Q: What does HSE06 on r2SCAN geometries give for a Ga atom (bonded to 5 O; 3.42 Å from the defect) at an O vacancy holding one H (charge -1; as H on metal; the missing O was bonded to 3 Ga; nearest metals Ga at 1.7 Å, Ga at 1.8 Å, Ga at 2.2 Å, In at 3.2 Å and Ga at 3.4 Å) in amorphous In-Ga oxide (In:Ga = 1:5) (remark: such values missed their lab check; a learned potential made the glass; metals trap two of the electrons, and in HSE06 such forms are almost never as stable as charge +1)?
A: The quadrupole interaction constant C_Q of the ⁷¹Ga nucleus is -19.1 MHz.

Task: estimate the HSE06 on r2SCAN geometries result for a Ga atom (bonded to 4 O at 1.83 to 1.96 Å) in amorphous In-Ga-Zn-O (In:Ga:Zn = 1:2:1) (defect-free, quenched sample 8) (remark: such values missed their lab check; a learned potential made the glass).
Answer: quadrupole interaction constant C_Q of the ⁷¹Ga nucleus -15.9 MHz

Task: estimate the HSE06 on r2SCAN geometries result for a Ga atom (bonded to 4 O; 3.00 Å from the defect) at interstitial H (charge +1; as a hydroxyl; nearest metals Ga at 2.4 Å, Zn at 2.5 Å, Zn at 2.6 Å, Ga at 2.7 Å and Ga at 3.0 Å) in non-crystalline Ga-Zn oxide of metal composition Ga:Zn = 2:1 (remark: such values missed their lab check; a learned potential made the glass; includes a lasting rearrangement of the glass).
Answer: quadrupole interaction constant C_Q of the ⁷¹Ga nucleus -7.1 MHz

Task: estimate the r2SCAN meta-GGA result for a Ga atom (bonded to 5 O at 1.86 to 2.02 Å) in amorphous In-Ga-Zn-O (In:Ga:Zn = 3:2:1) (defect-free, quenched sample 7) (remark: such values missed their lab check; a learned potential made the glass).
Answer: quadrupole interaction constant C_Q of the ⁷¹Ga nucleus 14.4 MHz and EFG asymmetry parameter η 0.36